Computed values

the gas-phase protolysis Ni(dmap)2 + N2H4 → Ni(NH2NH)(dmap) + Hdmap (Hdmap: 1-dimethylamino-2-propanol, dmap: 1-dimethylamino-2-propoxide) was studied in ωB97X-V, where its Ni-N distance (new bond, first product) equals 1.85 Å, its MBO(Ni–N) for the new bond in the first product equals 1.41 and its partial atomic charge (Hirshfeld) on Ni in product 1 equals 0.12 e.